Computed values

Crystal, Symmetry, System, Method, Remark, Mass-weighted displacement ΔQ between the charge states (+1/0) [amu^½ Å], Largest displacement of an atom between the charge states (+1/0) [Å]
wurtzite gallium nitride, #186, "complex formed by a Fe substitutional on Ga and a N interstitial, M_tot = 3 μ_B at q = +1, M_tot = 4 μ_B at q = 0, metastable state at q = +1", r2SCAN, may be a broken-symmetry spin state, 1.27, 0.08